[r2SCAN] LiF (space group Fm-3m), pure shear stress on the (001) plane in the [110] direction: ΔV/V0 at shear strain γ = 21% = 1.4 %, ΔV/V0 at shear strain γ = 23.3% = 2.2 %, ΔV/V0 at shear strain γ = 24.5% = 2.6 %, ΔV/V0 at shear strain γ = 26.2% = 3.3 %, ΔV/V0 at shear strain γ = 28% = 4.2 %